rhombohedral perovskite AlLaO3, Ca_{La}-H_{i} by DFT (r2SCAN) → binding energy (positive if they attract) (Ca_La(-1) + H_i(+1) → Ca_La–H_i(0)) 0.48 eV, binding energy (positive if they attract) (Ca_La(-1) + H_i(-1) → Ca_La–H_i(-2)) -0.10 eV
monoclinic ZrO2, Si_{Zr}-Si_{Zr} by hybrid DFT (HSE06) (remark: some electrons of Si_Zr–Si_Zr(-2) may be the host's own; some electrons of Si_Zr(-2) may be the host's own; a level of Si_Zr–Si_Zr may be missing) → binding energy (positive if they attract) (Fermi level at the conduction band's bottom) 0.10 eV
β-Ga2O3 (C2/m), Sn on Ga's site next to a vacancy of O by hybrid DFT (HSE06) (remark: Sn_Ga–v_O(+3) is lower with its parts further apart) → binding energy (positive if they attract) (Sn_Ga(+1) + v_O(+2) → Sn_Ga–v_O(+3)) -1.22 eV